Compound & Symmetry & System & Method & Remark & Result \\
\hline
hexagonal Hf₆CoGa₂ & P6̄2m & external pressure of 8 GPa & rMS-RPBEl & - & electronic density of states near the Fermi level (within about 0.2 eV) 1.049 states/eV per atom \\
ZrMoSi2C4 & P3m1 & - & r²SCAN+SOC & - & electronic density of states near the Fermi level (within about 0.2 eV) 0.253 states/eV per atom \\
orthorhombic NbWRuNi₅ & Pmm2 & under biaxial strain of -2% in the (001) plane & DFT-PBEsol & - & electronic density of states near the Fermi level (within about 0.2 eV) 1.200 states/eV per atom; energy relative to the unstrained structure 10.07 meV atom⁻¹; average of the two in-plane principal stresses (tension taken as positive) -6.764 GPa \\
CaMg2Co & Cmcm & - & vdW-DF2 & - & electronic density of states near the Fermi level (within about 0.2 eV) 0.706 states/eV per atom \\
tetragonal Mn₃FePt₄ & P4/mmm & - & DFT (LDA) & not the ground state; doubtful: the cell isn't fully relaxed & electronic density of states near the Fermi level (within about 0.2 eV) 1.336 states/eV per atom; spin polarization around the Fermi energy 41.52 %; max. atomic spin moment m_s 2.583 μ_B \\
tetragonal CoPt₂Ni₅ & I4/mmm & -0.75% uniaxial deformation along [001] & OFR2 & - & electronic density of states near the Fermi level (within about 0.2 eV) 1.118 states/eV per atom; spin polarization around the Fermi energy -64.49 %; max. atomic spin moment m_s 1.953 μ_B \\
Cd3HgS4 & Pm-3m & - & MS-PBEl & - & electronic density of states near the Fermi level (within about 0.2 eV) 0.128 states/eV per atom \\
tetragonal Fe₆Sc₂N & P4/mmm & same cell size and shape as Fe₆Ga₂N & DFT (LDA) & - & electronic density of states near the Fermi level (within about 0.2 eV) 1.044 states/eV per atom; spin polarization around the Fermi energy -28.61 %; max. atomic spin moment m_s 1.787 μ_B \\
hexagonal TiPt₂CoGe₂ & P6̄m2 & external pressure of 3 GPa & DFT-HSE06 & - & electronic density of states near the Fermi level (within about 0.2 eV) 0.357 states/eV per atom; spin polarization around the Fermi energy 7.21 %; max. atomic spin moment m_s 1.916 μ_B \\
orthorhombic BaCuZn₂ & Cmcm & +1.5% [100] uniaxial strain, lateral dimensions fixed & DFT (LDA) & - & electronic density of states near the Fermi level (within about 0.2 eV) 0.512 states/eV per atom \\
tetragonal TiMoCN & P4/mmm & - & WC & - & electronic density of states near the Fermi level (within about 0.2 eV) 0.527 states/eV per atom; Fermi-surface average of v_F 5.951 10⁵ m/s \\
Ti2ZrSe4Te2 & P-3m1 & - & HSE06+D3(BJ) & - & electronic density of states near the Fermi level (within about 0.2 eV) 0.146 states/eV per atom \\
cubic ordered Cd₀.₇₅Hg₀.₂₅Te & Pm3̄m & - & DFT-r2SCAN & - & electronic density of states near the Fermi level (within about 0.2 eV) 0.376 states/eV per atom \\
rhombohedral CeCuO₃ & R3̄c & - & MS-B86bl & - & electronic density of states near the Fermi level (within about 0.2 eV) 0.595 states/eV per atom \\
tetragonal Y₄Ag₃Zn & P4/mmm & under biaxial strain of -1% in the (001) plane & DFT (LDA) & - & electronic density of states near the Fermi level (within about 0.2 eV) 0.735 states/eV per atom \\
cubic Ca₆Sc₂O & Fm3̄m & - & vdW-DF3-opt1 & - & electronic density of states near the Fermi level (within about 0.2 eV) 1.890 states/eV per atom \\
cubic AgPd₄Sn & F4̄3m & same cell size and shape as AgCu₄Sn & DFT (LDA) & - & electronic density of states near the Fermi level (within about 0.2 eV) 0.511 states/eV per atom \\
Cu4SnO5 & I4/m & - & MS2 & - & electronic density of states near the Fermi level (within about 0.2 eV) 0.504 states/eV per atom \\
UAl2 & Fd-3m & +2.4% uniaxial strain along [001] & r²SCAN+SOC & - & electronic density of states near the Fermi level (within about 0.2 eV) 1.317 states/eV per atom; max. atomic spin moment m_s 2.338 μ_B; largest single-atom μ_orb (magnitude) 1.810 μ_B \\
monoclinic SrZn₂Sn₂ & P2₁/m & - & DFT-HSE06 & - & electronic density of states near the Fermi level (within about 0.2 eV) 0.154 states/eV per atom \\
tetragonal Ta₄Pd & I4/m & - & DFT-PBEsol & - & electronic density of states near the Fermi level (within about 0.2 eV) 0.875 states/eV per atom \\
rhombohedral Pd₃In₂Sn₃ & R3̄m & external pressure of 20 GPa & MS-PBEl & - & electronic density of states near the Fermi level (within about 0.2 eV) 0.351 states/eV per atom \\
Nb4InGaC2 & P-6m2 & - & DFT (LDA) & - & electronic density of states near the Fermi level (within about 0.2 eV) 0.441 states/eV per atom \\
tetragonal CaPdIn₆ & P4/mmm & - & DFT-r2SCAN & - & electronic density of states near the Fermi level (within about 0.2 eV) 0.303 states/eV per atom \\